crystal & space group & functional & ΔH$_{f}$ [eV per atom] \\
\hline
VNb2TaO8 & Cmm2 & r2SCAN & -2.89 \\
rhombohedral Hf$_{5}$Al$_{2}$C$_{3}$ & #166 & PET-OMAD-S (machine-learned potential) & -0.79 \\